Calculated properties

DFT-HSE06 gives InRh2Fe (R-3m) (remark: not the ground state) a density of electronic states g(E) within roughly 0.4 eV on either side of the Fermi level of 0.346 states/eV per atom and a maximum local spin moment of 3.788 μB.